[HSE06] ordered In0.2Ga0.2Al0.6P (0 1 0) surface (Imm2, orthorhombic), 7.8 Å thick: calculated minimum direct energy gap = 2.415 eV
[r2SCAN+D3(BJ)-ATM+SOC] InBaSb (Pnma, orthorhombic), Bi substituting for Sb, substitution level 1/8 (remark: doubtful: it includes the strain energy of another functional's geometry): ΔE_sub = 0.3 eV
[HSE06] Ni6Y2B (1 1 1) surface (Fm-3m, cubic), 13.4 Å thick: WF = 3.8 eV
[HISS] Mo2Nb (1 1 0) surface (I4/mmm, tetragonal), 9.0 Å thick (remark: doubtful): near-Fermi-level density of states (DOS, window half-width ≈ 0.2 eV) = 0.601 states/eV per atom
[r2SCAN] ZnB2CrO6 (R-3, rhombohedral), neutral Zn monovacancy, 40-atom simulation cell: average displacement of first-nearest-neighbor atoms away from the defect site = 0.164 Å, largest displacement of a host atom = 0.179 Å
[PET-OMat-S (machine-learned potential)] InCu3 (I4/mmm, tetragonal): ΔE_f = 0.0 eV/atom
[PBEsol] RhNb4Ti4 (I4/mmm, tetragonal): near-Fermi-level density of states (DOS, window half-width ≈ 0.4 eV) = 1.330 states/eV per atom
[HSE06+D3] ZrSe2 (R-3m, rhombohedral), sheet, N = 2 layers (remark: doubtful): electron effective mass = 0.38 m₀
[LDA] La3NPBi (P21/m, monoclinic), neutral P monovacancy, 24-atom simulation cell, with respect to the elemental phases (remark: doubtful: it includes the strain energy of another functional's geometry): formation energy = 3.7 eV
[r2SCAN] ZrTi2V2N5 (R-3m), S substituting for N (next to 6 V), 1 in 20 (remark: doubtful: the cells may be in different spin or electronic states, so their differences needn't come from the stated change): near-Fermi-level density of states (DOS, window half-width ≈ 0.4 eV) = 0.401 states/eV per atom
[PBEsol] Ti2Sn, (10-10) film, about 8 Å thick: WF = 4.2 eV
[LDA] CuNiYMg (1 1 0) surface (F-43m, cubic), 6.9 Å thick: WF = 3.1 eV